Computed values

| compound | space group | case | theory | remark | highest phonon wavenumber at q = 0 (without LO–TO splitting) [1/cm] |
|---|---|---|---|---|---|
| Hf1 Nb3 Si4 | Pm | - | PET-MAD-S 1.6 (machine-learned potential) | without LO-TO splitting | 454 |
| Fe2 Pb1 Sn1 | P$\bar{6}$m2 | - | MACE-MPA-0 (machine-learned potential) | without LO-TO splitting | 201 |
| Bi2 Se2 Te1 | - | freestanding sheet, biaxial strain ε$_∥$ = -1.6% | LDA | without LO-TO splitting | 181 |
| ordered Cd$_{0.5}$Zn$_{0.5}$O | Pmc2$_1$ | (010) biaxial strain, ε = +2.25% | PET-OMat-S (machine-learned potential) | without LO-TO splitting | 485 |